Calculated properties

* FeTeCl7 (space group P1): r2SCAN+U+rVV10 calculated smallest direct band-gap energy Eg,dir 2.57 eV, calculated energy gap including spin-orbit interaction 2.51 eV
* CoSn₂Br₆ (space group C2/c): r2SCAN+U+rVV10 net spin moment 0.0 Bohr magnetons per atom
* BiTaO₄ (space group C2/c): r2SCAN meta-GGA distance to the convex hull 147 meV atom⁻¹, atomization energy per atom 5.88 eV per atom, ρ 7.98 g/cc, formation energy with SOC -2.189 eV per atom; vs lab value: BiTaO4 (phase not stated): density = 9.149 g/cm³ (from XRD lattice parameters)
* CaVF₄ (space group C2/c): r2SCAN+U average volume per atom 13 A^3/atom
* Nb₆Mo₃Ru (space group P2₁/m): r2SCAN meta-GGA average volume per atom 17 A^3/atom
* KCrSnSe4 (space group Pm): r2SCAN+rVV10 Cr spin moment magnitude (with SOC) 2.90 μB
* Sc₃Co₂In (space group P4/mmm): r2SCAN meta-GGA unscreened Drude plasma frequency ħω_p 3.89 eV, minimum unscreened ħω_p over polarizations 2.90 eV, lowest volume plasmon energy Ep 13.20 eV, αs (opaque sample) 50 %, visible light transmittance of a 10 nm film 24 %, spectral extent of optical hyperbolicity 0.00 eV
* Na₃GdMn₃O₃(AsO₄)₃ (space group P6₃/m): r2SCAN+U electron mass m* in the basal (ab) plane 4.9 m_e, c-axis electron effective mass 1.5 m_e
* TlAgPuCl₆ (space group P3̄1c): r2SCAN+U number of 6s electrons per thallium atom in filled states 1.9, barycentre of the filled part of the Tl 6s band referenced to the valence band edge Ev -3.36 eV, number of 6p electrons per thallium atom in filled states 0.6, number of 4d electrons per silver atom in filled states 9.9, barycentre of the filled part of the Ag 4d band referenced to the valence band edge Ev -1.58 eV, number of 6d electrons per plutonium atom in filled states 2.2
* ZnInSn₂ (space group P4/mmm): r2SCAN meta-GGA resistivity–mean free path product along the worst axis 9.86 ×10⁻¹⁶ Ω m²
* Y₂ZnGa₂ (space group P4/mbm): r2SCAN meta-GGA real dielectric function ε1(633 nm) -2.5, ε2 at 633 nm 15
* CuIn (space group P6/mmm): r2SCAN meta-GGA reflectivity at 450 nm 74 %, reflectivity at 550 nm 70 %, reflectivity at 633 nm 69 %, reflectivity at 650 nm 69 %